Calculated properties

formula	case	theory	remark	¹⁷O NMR quadrupolar coupling parameter C_Q [MHz]
a-InGaZnO4	O atom (bonded to 1 In, 1 Ga and 1 Zn; 3.51 Å from the defect) at an O vacancy holding one H (charge -1; as H on metal; the missing O was bonded to 2 Ga and 1 Zn; nearest metals Ga at 1.9 Å, Zn at 2.1 Å, Ga at 2.7 Å, Ga at 3.1 Å and Zn at 3.4 Å)	LAK on r²SCAN geometries	such values missed their lab check; a learned potential made the glass; it may ionize in a larger cell; metals trap two of the electrons, and in HSE06 such forms are almost never as stable as charge +1	4.79